DFT results

formula, symmetry, system, functional, remark, result
PdKCsI2Cl2, "P2/m, No. 10", -, GGA-PBEsol, doubtful, total (electronic + ionic) dielectric constant 6.7
TiNb2SiC4, "P3m1, No. 156", -, MS1, -, N(E) within ~0.2 eV of EF 0.465 states/eV per atom
AuRbF6, "R-3, No. 148", -, r²SCAN+D3(BJ)-ATM, -, lowest Γ-point phonon frequency excluding acoustic modes (imaginary reported as negative) 78.89 cm-1; mean electronic dielectric constant ε∞ 2.489; long-wavelength refractive index n∞ averaged over polarisation directions 1.578; ne − no 0.029
Rb2InBiI6, R-3, -, GGA-PBEsol, -, hole conductivity effective mass (directional harmonic mean) 0.107 m_0
PdAuIn2, P-3m1, -, MACE-MPA-0 (machine-learned potential), -, volume per atom 22.1 Å^3/atom
InCuZr, "F-43m, No. 216", -, MACE-MPA-0 (machine-learned potential), -, incompressibility 90 GPa
Ga3Pd2Sc3Si, "P-62m, No. 189", -, TM, -, volume per atom 17.0 Å^3/atom
IrKSe2, "P-3m1, No. 164", -, PBEsol0, -, calculated energy band gap 2.67 eV
Al4GaPdSc, "P4/mmm, No. 123", -, r²SCAN, -, room-temperature resistivity 13.2 μΩ·cm
Al3PtTa2, "P6_3/mmc, No. 194", -, EAM (force field), doubtful: it relaxed to a cell whose proportions differ from the given one's by over 8%, lowest Γ-point phonon frequency excluding acoustic modes (imaginary reported as negative) -55.65 cm-1
Ca3SeTe2, "P-3m1, No. 164", -, MS0, -, electron effective mass 0.39 m_0
In2GaAlSb4, Amm2, -, DFT-LDA, -, lowest Γ-point phonon frequency excluding acoustic modes (imaginary reported as negative) 34.11 cm-1
AgCeO, "P4/nmm, No. 129", -, GGA-PBEsol, -, second-order elastic constant C13 51.26 GPa; second-order elastic constant C33 108.5 GPa; second-order elastic constant C44 20.94 GPa; maximum atom-resolved spin moment 0.598 μB; ν (Hill average) 0.307; aggregate compressional wave velocity VP 3.868 km/s
CuPd2Hf, "P4/mmm, No. 123", -, GGA-PBEsol, -, N(E) within ~0.2 eV of EF 0.898 states/eV per atom; average Fermi velocity 2.618 10⁵ m/s
MgAu2Sn, P4/mmm, -, BEEF-vdW, -, lowest Γ-point phonon frequency excluding acoustic modes (imaginary reported as negative) 19.03 cm-1
GaRhFeZr, "F-43m, No. 216", P = 6 GPa, r²SCAN, -, lowest Γ-point phonon frequency excluding acoustic modes (imaginary reported as negative) 202.3 cm-1